Calculated properties

rev-vdW-DF2//r2SCAN+rVV10 run on Ge(111), with one H on each top Ge atom, etch step (*Ge)3GeH + N2O(g) → (*Ge)2GeH-O-*Ge + N2(g) (N2O inserting O into the Ge-Ge back bond), 1.25 nm² cell (remark: r2SCAN+rVV10 missed its lab check on barriers; a lower path may exist) finished: activation barrier relative to the adsorbed reactants = 1.92 eV, transition-state energy relative to the separated reactants = 1.77 eV, E(TS) − E(adsorbed products) = 3.78 eV, overall activation energy (maximum energy rise from any state to any later state, desorption included) = 1.92 eV
r2SCAN+rVV10 run on amorphous SiO2 with a free OH density of 1.4 nm⁻², etch step (*O)3Si(OH) + HF(g) + H2O(g) → (*O)2SiF(OH) + *OH + H2O(g) (HF breaking the Si-O back bond, with H2O as the proton's relay), Si center with Si-O distances of 1.62, 1.64, 1.64 and 1.66 Å before reaction, 1.66 Å bond cleaved, 1.45 nm² simulation cell (remark: this method missed its lab check on barriers; a lower path may exist; one patch of a glass that a learned potential made; one site of one small amorphous model; the saddle covers only part of the step; the surface is metastable, as it has a lower form) finished: activation barrier relative to the adsorbed reactants = 0.44 eV, transition-state energy relative to the separated reactants = -0.80 eV, E(TS) − E(adsorbed products) = 2.14 eV, overall activation energy (maximum energy rise from any state to any later state, desorption included) = 0.70 eV